First-principles data

Formula, Space group, System, Theory, Remark, R at 589 nm [%], n(589 nm), Imaginary part of the refractive index at 589 nm, n(193 nm), Imaginary part of the refractive index at 193 nm, experimental value
ZrPtGe₂, "P4/nmm, No. 129", -, r2SCAN, -, 63.19, 3.171, 4.130, 1.596, 2.156, -
CaCoNiPb₂, "P4₂/mmc, No. 131", -, r2SCAN, -, 43.89, 2.954, 2.329, 1.129, 2.177, -
TiPt₂Se₆, "C2/m, No. 12", -, rev-vdW-DF2, -, 48.20, 3.795, 2.513, 1.636, 1.566, -
Pb2RuTaO6, P4/mmm, -, MS2, -, 27.56, 3.183, 0.279, 2.120, 1.774, -
Ti₂Pt₆B, "Fm-3m, No. 225", -, PBEsol, -, 55.70, 4.674, 3.163, 1.591, 1.970, -
La2Pt4InSi3, P-4m2, -, r2SCAN, -, 46.50, 2.336, 2.517, 1.886, 2.016, -
TeO₂Cl₂, "P4/mmm, No. 123", -, rev-vdW-DF2, -, 10.40, 1.768, 0.481, 2.086, 0.551, -
Mn2FeGaN, P4/mmm, -, PBEsol, doubtful: it relaxed to a cell whose proportions differ from the given one's by over 8%, 57.91, 2.826, 3.496, 1.418, 2.613, -
NaCl-type mercury oxide, -, initial space group I4/mmm, r2SCAN, -, 28.77, 2.843, 1.094, 1.382, 1.422, "HgO (phase not stated): refractive index = 2.37 (at 589 nm, lower of two listed values)"
SnTe (tin monotelluride), "P6₃/mmc, No. 194", starting prototype: NiAs, LDA, -, 65.91, 4.482, 4.748, 0.506, 1.861, "SnTe (rock salt, Fm-3m): refractive index = 6.5 (300 K)"
SrO₂ (strontium peroxide), "Pnma, No. 62", +0.8% (001) biaxial strain, TPSSh, -, 6.556, 1.688, 0.000, 1.857, 0.136, -
Mn₃TeO₆ (manganese orthotellurate), "R-3, No. 148", -, r2SCAN+rVV10, -, 13.22, 2.135, 0.107, 2.454, 0.733, -